First-principles data

According to GGA-PBEsol, neutral interstitial Al in Al8CoSc2 (P4/mmm) (33-atom supercell, referenced to the pure elements) has a formation enthalpy of 1.45 eV.

According to HSE, a Fe dopant on a Rh site (site 4 of 5) in Rh5Ru7 (P3m1) (Fe doping level: 6.67%) has a maximum spin magnetic moment on a single atom of 3.648 μB.

At the SCAN level, Ga substituting for Al in Sc2Al (P63/mmc) (1 in 12) shows a DOS within ~0.4 eV of E_F of 1.036 states/eV per atom.

At the r2SCAN+SOC level, a Cd dopant on an In site (next to 4 Sb) in In3NSb2 (I-4m2) (sublattice concentration 1/15) (remark: doubtful: it includes the strain energy of another functional's geometry) shows a substitution energy E_sub of 0.35 eV.

At the r²SCAN level, a neutral P-on-Ga antisite (site 3 of 6) in InGa6P3Sb4 (Cm) (42-atom cell) shows an average nearest-neighbor outward relaxation at the defect site of 0.027 Å and a displacement d_max of the most displaced host atom of 0.100 Å.

At the MN12-SX level, K3V5O14 (P31m) shows a calculated largest gap near E_F of 3.771 eV and a calculated E_LUMO − E_HOMO of 3.771 eV.

According to r²SCAN, a (101)-cut slab of Al2CuSc3 (≈12-Å-thick layer, film plane {310} in the underlying cubic frame) has an electron work function of 3.50 eV.

According to HSE, a Mg dopant on a Bi site (5-fold site) in Bi2U (P4/nmm) (Mg doping level: 6.25%) (remark: not the ground state) has a DOS within ~0.4 eV of E_F of 0.468 states/eV per atom, a near-E_F spin polarization of 22.11 %, a net spin magnetic moment per cell of 19.89 μB and a maximum spin magnetic moment on a single atom of 2.602 μB.

According to GGA-PBEsol, the (100) surface of SrFeRhAs2 (I-4m2) (6.0 Å film) has a DOS within ~0.2 eV of E_F of 0.711 states/eV per atom, a near-E_F spin polarization of -29.38 % and a maximum spin magnetic moment on a single atom of 1.973 μB.

At the GGA-PBEsol level, the neutral P vacancy (site 2 of 3) in ordered GaP0.375As0.625 (R3m) (48-atom supercell, referenced to the pure elements) shows a formation enthalpy of 3.24 eV.

According to HSE, the (101) surface of In2Pt (I4/mcm) (10.6 Å slab) has an electron work function of 4.32 eV.

According to r2SCAN+D3(BJ), a F dopant on an O site (site 2 of 2) in Mg5O6V (C2/m) (sublattice concentration 1/18) has a net spin magnetic moment per cell of 10 μB and a maximum spin magnetic moment on a single atom of 2.620 μB.

According to WC, Ga2La5Sn (I4/mcm) has a DOS within ~0.4 eV of E_F of 1.216 states/eV per atom.

At the HSE level, the (11-20) surface of RuCoPbO6 (P312) (5.0 Å film) shows a maximum spin magnetic moment on a single atom of 2.063 μB.

At the MACE-MPA-0 (machine-learned potential) level, a neutral Se-on-Sn antisite in a sheet of TaSn2Se6 (27-atom cell, from the pure elements) shows a formation enthalpy of 1.52 eV.

At the WC level, a Sr dopant on a Rb site in CuORb (I4/mmm) (sublattice concentration 1/12) (remark: doubtful) shows a net spin magnetic moment per cell of 0.121 μB and a maximum spin magnetic moment on a single atom of 0.017 μB.

According to AM05, Ga2Sc3Zn (P4/mmm) has a DOS within ~0.4 eV of E_F of 0.591 states/eV per atom.

According to r2SCAN+SOC, the (10-10) surface of AuMg4PdPt2 (R-3m) (5.2 Å slab) has an electron work function of 3.98 eV.

At the r²SCAN level, Ti12Zn11CoN4 (R-3m) shows a lattice constant a of 7.997 Å and a lattice parameter c of 19.81 Å.

At the GGA-PBEsol level, the neutral Co vacancy in CoH6LaSr (F-43m) (36-atom supercell) shows a DOS within ~0.4 eV of E_F of 0.291 states/eV per atom and a maximum spin magnetic moment on a single atom of 0.000 μB.

At the PET-OMAD-S (machine-learned potential) level, ZnHgPb8Se8Te2 (Amm2) (remark: doubtful: the cell and its end members may not have kept one structure) shows a mixing energy relative to HgPb4Se4Te and ZnPb4Se4Te in the I4mm structure of 0.184 meV/atom.

Measurements on Al2SiO5 (P-1) find a band gap of 9.4 eV (kyanite, 300 K, normal-incidence specular reflectance). At the DD-r2SCANH level, kyanite (Al2SiO5) (P-1) shows a calculated largest gap near E_F of 9.934 eV and a calculated E_LUMO − E_HOMO of 9.934 eV.

According to r²SCAN, Cs substituting for Ba (next to 4 Cl and 2 Si) in Ba4SiCl4 (C2/m) (1 in 12) has a lattice constant a of 16.12 Å, a cell parameter along the b axis of 4.635 Å, a lattice parameter c of 11.54 Å, a doped-site bond distance d_avg, averaged over the 6 nearest neighbours of 3.540 Å and a relative change in volume per atom of 1.051 %.

At the M06-2X level, As4Ca2In2Sr (C2/m) shows a calculated E_gap of 3.09 eV.

At the r2SCAN+D4 level, the (11-20) surface of LiO (P-6m2) (6.2 Å slab) shows an electron affinity (EA) of 1.84 eV.

Experimentally, BaO (Fm-3m) has an electron affinity of 1 eV. According to DFT-LDA, the (10-10) surface of NiAs-type BaO (16.2 Å slab) has an electron affinity (EA) of 1.04 eV.

According to GGA-PBEsol, the neutral W vacancy (site 2 of 2) in CuInO8W2 (P2) (24-atom supercell) has a net spin magnetic moment per cell of 4 μB and a maximum spin magnetic moment on a single atom of 0.845 μB.

At the GGA-PBEsol level, Sb substituting for W (site 2 of 3) in V2W3N5 (Cm) (1 in 9) (remark: doubtful: the cell isn't fully relaxed) shows a DOS within ~0.4 eV of E_F of 0.267 states/eV per atom.

At the GGA-PBEsol level, BeO2 (Pa-3) shows a formation energy of -1.53 eV/atom.

At the B3LYP level, CuSSrTe2Y (Cmcm) shows a median photon energy hν for optical transitions of 5.762 eV.

According to HISS, the (010) surface of ordered Cd0.8Hg0.2S0.8Te0.2 (Cm) (8.4 Å slab) has an ionization potential of 6.54 eV.

According to HSE, the (10-11) surface of Co6Nb2Ta5 (R-3m) (12.6 Å slab) has a DOS within ~0.2 eV of E_F of 0.740 states/eV per atom.